DFT results

Calculations on the reaction Al(CH3)* + F* + Al(CH3)3(g) → Al(CH3)2* + AlF(CH3)2(g) at a top Al atom (originally bonded to 6 F) on α-AlF3(01-12) at its sixfold site (1.92 nm² cell) with r2SCAN+rVV10 (remark: not checked against measurements) yield a reaction energy for uptake of the ligand of 1.02 eV.